Calculated properties

r²SCAN predicts that LaY2Li2Ag (space group I4mm) has a formation energy of -0.04 eV/atom.
r²SCAN gives Zr2NbAu (space group P4/mmm) a formation energy of -0.31 eV/atom.
r²SCAN predicts that Sb2AsSe2 (space group C2/m) (remark: doubtful: it includes the strain energy of another functional's geometry) has a formation energy of -0.18 eV/atom.
SCAN predicts that chalcopyrite AISe (remark: doubtful: it includes the strain energy of another functional's geometry) has a formation energy of -0.48 eV/atom. Experiment gives AgInSe2 (I-42d) a formation enthalpy of -241.8 kJ/mol.
rVV10 predicts that Zr2SSeTe2 (space group Pm) has a formation energy of -1.17 eV/atom.
HSE gives K3GaH6 (space group Fm-3m) a formation energy of -0.11 eV/atom.
GGA-PBEsol predicts that Zn2GeSi2O8 (space group C2/m) has a formation energy of -2.09 eV/atom.
PET-OMat-S (machine-learned potential) gives Zn3N2 (trizinc dinitride) (space group Ia-3) a formation energy of 0.07 eV/atom. Experimentally, Zn3N2 (Ia-3) has a formation enthalpy of -22.6 kJ/mol (cubic, 298 K).
PET-OMat-S (machine-learned potential) gives Co5Cu3Al2 (space group Pm) a formation energy of 0.05 eV/atom.
SCAN predicts that Hf3N (space group P6_322) has a formation energy of -1.08 eV/atom.
PET-MAD-S 1.6 (machine-learned potential) gives Ba2AgHg3Ga6 (space group P-6m2) a formation energy of -0.24 eV/atom.
MS-B86bl predicts that LaYNi2Ge4 (space group Amm2) (remark: doubtful: it includes the strain energy of another functional's geometry) has a formation energy of -0.80 eV/atom.
rVV10 gives TiV3 (space group Cmcm) (remark: doubtful: it includes the strain energy of another functional's geometry) a formation energy of 0.06 eV/atom.
HSE gives SnTeO5 (space group C2/c) a formation energy of -1.04 eV/atom.
r²SCAN predicts that B19 WIr (space group Pmma) has a formation energy of -0.30 eV/atom.
r2SCAN-L predicts that Zr3Ti2Ir3 (space group P6_3/mcm) (remark: doubtful: it includes the strain energy of another functional's geometry) has a formation energy of -0.83 eV/atom.